| compound | space group | theory | ε_1 at 633 nm | absorptive part ε_2 of the complex permittivity for 633 nm light |
|---|---|---|---|---|
| monoclinic La₄AsTe₂Se | P2/m, monoclinic | r2SCAN+rVV10 | 3.0 | 2.2 |
| tetragonal Ca₂MgPt₃Al₄ | P4̄m2, tetragonal | r2SCAN meta-GGA | -15 | 12 |
| tetragonal Co₃MnN₄ | I4̄2m, tetragonal | r2SCAN meta-GGA | -2.1 | 22 |
| tetragonal Rh₂ZrSn | I4/mmm, tetragonal | r2SCAN meta-GGA | 18 | 20 |
| hexagonal Ca₄Al₅ | P6₃/mmc, hexagonal | r2SCAN meta-GGA | -2.9 | 22 |
| monoclinic Mg₂In₅Bi₄ | P2/m, monoclinic | r2SCAN+rVV10 | -22 | 36 |
| orthorhombic NbPt₄ | Imma, orthorhombic | r2SCAN meta-GGA | 10 | 40 |
| Li4Au2InAl | P-4m2 | r2SCAN meta-GGA | -15 | 3.4 |
| telluronevskite (Bi₃TeSe₂) | - | r2SCAN+rVV10 | 23 | 29 |
| Ta3GeC | Cmcm | r2SCAN meta-GGA | -1.9 | 22 |
| rhombohedral ScCu₄Zn₂Al | R3̄m, rhombohedral | r2SCAN meta-GGA | -8.2 | 16 |
| tetragonal CaAuBi₂ | I4/mmm, tetragonal | r2SCAN+rVV10 | -6.2 | 17 |
| orthorhombic YSc₂Ag₂ | Cmcm, orthorhombic | r2SCAN meta-GGA | -2.9 | 10 |
| rhombohedral Ba₂Sr₃Al₉ | R3̄m, rhombohedral | r2SCAN meta-GGA | 2.4 | 22 |
| cubic TaNbFe₄ | F4̄3m, cubic | r2SCAN meta-GGA | 0.78 | 33 |
| hexagonal Fe₂Pt | P6₃/mmc, hexagonal | r2SCAN meta-GGA | 2.0 | 25 |